compound; space group; case; theory; remark; result
a shorted capacitor of wurtzite Al0.67Sc0.33N (0001) between Mo(110) electrodes; -; 8 cation planes thick, ordered alloy with zigzag chains of the rarer cation, bcc Mo strained to fit the film, abrupt single-domain model, polarized from bottom to top, with one N moved from the film's outermost layer into the electrode at the bottom interface, one per 83 Å², neutral cell; LDA on r2SCAN+rVV10 geometries; "not checked against measurements; includes a change in the film far from the defect; includes a slide or shear of the stack"; energy to move that N into the electrode 1.09 eV
monoclinic O2Zr; No. 14; Mn on the Zr site, μ_tot(q = +2) = 1 μB, μ_tot(q = +1) = 2 μB; HSE06 hybrid DFT; "the spin is unsure; may be a broken-symmetry spin state"; "mass-weighted displacement ΔQ between the charge states (+2/+1) 2.36 amu^½ Å; largest displacement of an atom between the charge states (+2/+1) 0.26 Å"